DFT results

## PtZrSSe$_{3}$, two-dimensional crystal, -0.75% biaxial strain in its plane
DFT (PBEsol) results
strain energy: 1.227 meV atom⁻¹
average in-plane stress (tensile positive): -0.674 N/m

## Pb2SnTiO6 [P4mm], -4.5% biaxial strain in the (001) plane, other dimensions held
PET-OMat-S (machine-learned potential) results
strain energy: 61.54 meV atom⁻¹
avg. in-plane stress (+ = tension): -17.78 GPa

## ScAl2N3 [P3m1]
hybrid DFT (HSE06) results
calculated minimum direct energy gap: 4.306 eV

## monoclinic Zr$_{5}$Te$_{2}$Se$_{2}$ [C2/m, No. 12]
DFT (PBE) results
calculated energy gap: 0.00 eV